1. Rb4I3Cl (Pm-3m): PBE+D3 E_mix (ref. RbCl and RbI, both Fm-3m) 27.84 meV atom⁻¹
2. Rb2ICl (P4/mmm): PET-OMAD-S (machine-learned potential) E_mix (ref. RbCl and RbI, both Fm-3m) 44.09 meV atom⁻¹